{"compound": "gas-phase reaction Ta(NMe2)4 → Ta(NMe2)3 + NMe2", "method": "a collision-limit estimate on ωB97M(2)//PBE0-D3(BJ)", "remark": "not checked against measurements", "log10 of an upper bound on the high-pressure rate constant in s⁻¹ at 200 °C": -19.0, "log10 of an upper bound on the high-pressure rate constant in s⁻¹ at 300 °C": -12.4, "log10 of an upper bound on the high-pressure rate constant in s⁻¹ at 400 °C": -7.7}
{"compound": "gas-phase reaction Sr(OAc)2 → Sr(OAc) + OAc", "method": "a collision-limit estimate on PBE0-D3(BJ)", "remark": "not checked against measurements", "log10 of an upper bound on the high-pressure rate constant in s⁻¹ at 200 °C": -36.8, "log10 of an upper bound on the high-pressure rate constant in s⁻¹ at 300 °C": -27.0, "log10 of an upper bound on the high-pressure rate constant in s⁻¹ at 400 °C": -20.1}